Computed values

Q: What does HISS give for Mo2Al3 (I4/mmm) ((001) in-plane biaxial strain of +1.2%)?
A: The calculated band gap is 0.00 eV.

Q: What does DFT (r2SCAN) give for Sc2BiSe (R3m)?
A: The formation energy from the elements is -1.25 eV atom⁻¹.

Task: estimate the SCAN result for BaAu2SiS3Se (P1) (with the lattice vectors of BaAg2SiS3Se).
Answer: calculated band gap 0.37 eV

Task: estimate the PET-OMat-S (machine-learned potential) result for Ba6Au3Sb2As (C2/c).
Answer: volume 35.0 Å³ per atom

Q: What does hybrid DFT (HSE06) give for Pr2Zr2O5S2 (I4/mmm) (at 2.5 GPa)?
A: The net magnetization is 0.36 μ_B/atom.

Task: estimate the DFT (PBEsol) result for SrTiNiAs2 (I-4m2) (with the lattice vectors of SrVNiAs2).
Answer: N(E) within ~0.2 eV of E_F 0.221 states/eV per atom

Task: estimate the hybrid DFT (HSE06) result for CaPdCuGa2 (I-4m2).
Answer: calculated band gap 0.00 eV

Q: What does DFT (r2SCAN) give for TiTa7 (P4/mmm)?
A: The volume is 18.0 Å³ per atom.